formula & symmetry & case & theory & result \\
\hline
GaS & R-3m, rhombohedral & -3% uniaxial strain along [11-20], other dimensions held & r2SCAN+D3(BJ) & avg. NN distance r_NN 2.307 Å; smallest first-neighbour distance of sulfur 2.307 Å; longest S–X distance (X = first-shell neighbor) 2.323 Å \\
LuPdCuSn & F-43m, cubic & on the lattice of ScPdCuSn & r²SCAN & avg. NN distance r_NN 2.799 Å; avg. NN distance at the Lu site (8 neighbors) 2.799 Å \\
InGaPSb & P3m1, trigonal & +6.75% shear strain between [0001] and [1-100] & HSE06 & avg. NN distance r_NN 2.488 Å; smallest first-neighbour distance of indium 2.577 Å; longest In–X distance (X = first-shell neighbor) 2.836 Å \\
gamma′-Co₄N & - & +2% uniaxial strain along [111], other dimensions held & r²SCAN & avg. NN distance r_NN 2.015 Å; smallest first-neighbour distance of cobalt 1.865 Å; longest Co–X distance (X = first-shell neighbor) 2.654 Å \\
HgO & I4/m & on the lattice of CdO & r²SCAN & avg. NN distance r_NN 2.030 Å; avg. NN distance at the Hg site (4 neighbors) 2.285 Å \\
3R-NbS₂ & - & +1.5% shear strain between [11-20] and [1-100] & r2SCAN+D3(BJ) & avg. NN distance r_NN 2.467 Å; smallest first-neighbour distance of niobium 2.466 Å; longest Nb–X distance (X = first-shell neighbor) 2.479 Å \\
CrNi2 & Cmcm & on the lattice of WNi2 & r²SCAN & avg. NN distance r_NN 2.553 Å; avg. NN distance at the Cr site (12 neighbors) 2.580 Å \\
In2Al3As5 & I-4m2 & on the lattice of Ga2Al3As5 & r²SCAN & avg. NN distance r_NN 2.441 Å; avg. NN distance at the In site (4 neighbors) 2.540 Å \\
Ti4SnC2Se & P-6m2 & on the lattice of Zr4SnC2Se & r²SCAN & avg. NN distance r_NN 2.452 Å; avg. NN distance at the Ti site (3 neighbors) 2.254 Å \\
zinc-blende CdS & F-43m, cubic & +4.5% shear strain between [001] and [110] & r²SCAN & avg. NN distance r_NN 2.541 Å; smallest first-neighbour distance of cadmium 2.541 Å; longest Cd–X distance (X = first-shell neighbor) 2.552 Å \\
LiScRhAs & F-43m, cubic & on the lattice of LiScRhSb & r²SCAN & avg. NN distance r_NN 2.776 Å; avg. NN distance at the As site (8 neighbors) 2.776 Å \\
Ta₃C₂S & P6₃/mmc, hexagonal & on the lattice of Ta3B2S & PBEsol & avg. NN distance r_NN 2.297 Å; avg. NN distance at the C site (6 neighbors) 2.256 Å \\
WTi₂Al & P4₂/mmc, tetragonal & on the lattice of WMo2Al & r²SCAN & avg. NN distance r_NN 2.524 Å; avg. NN distance at the Ti site (14 neighbors) 2.883 Å \\
HfNb2TaC4 & Pmmm & on the lattice of TiNb2TaC4 & r²SCAN & avg. NN distance r_NN 2.208 Å; avg. NN distance at the Hf site (6 neighbors) 2.238 Å \\
CdBiP & C2, monoclinic & on the lattice of CdSbP & r²SCAN & avg. NN distance r_NN 2.492 Å; avg. NN distance at the Bi site (4 neighbors) 2.908 Å \\
w-BN & - & -4.5% uniaxial strain along [11-20], other dimensions held & r²SCAN & avg. NN distance r_NN 1.521 Å; smallest first-neighbour distance of nitrogen 1.521 Å; longest N–X distance (X = first-shell neighbor) 1.575 Å \\